Crystal; System; Functional; Remark; O K-edge absorption threshold (taken at a cross-section of 0.25 Mb) [eV]; O K-edge XAS centroid (528–548 eV) [eV]; O K-edge NEXAFS peak position (1st of 2) [eV]; Photon energy of O K-edge absorption peak 2 of 2 [eV]
amorphous In-Ga mixed oxide with a molar In-to-Ga ratio of 3:1; O atom (neighbours Ga at 1.90 Å (which has 4 O), In at 2.13 Å (6 O), In at 2.13 Å (5 O), In at 2.49 Å (6 O)), undefected host, quenched structure no. 2, broadening width 1 eV, energies corrected to reproduce the experimental peak in ZnO; LAK with a full core hole on r²SCAN geometries; "such values missed their lab check; a learned potential made the glass"; 532.22; 538.10; 534.9; 537.5